{"formula": "the gas-phase dissociative electron attachment e⁻ + Bi(vinyl) → Bi⁻ + C2H3", "xc": "r2SCAN-D4//ωB97X-D3(BJ)", "remark": "not checked against measurements", "minimum energy thermochemically required for the reaction at 0 K [eV]": 0.93}
{"formula": "methylated amorphous SiO2 as a model for SiOCH, with 2.8 Si–CH3 nm⁻² and 1.4 OH nm⁻²", "case": "reaction O-H* + SiH3(nBu) → O-SiH2(nBu)* + H2 (SiH3(nBu) = butylsilane), 1.45 nm² slab cell, gas phase at 10 Pa", "xc": "transition-state theory on r2SCAN+rVV10", "remark": "not checked against measurements; one patch of a glass that a learned potential made; the slab may have a lower form", "log10 of the prefactor of desorption of the gaseous product in s⁻¹ at 250 °C": 12.5, "250 °C desorption rate constant of the gaseous product, as log10(k/s⁻¹)": 13.0}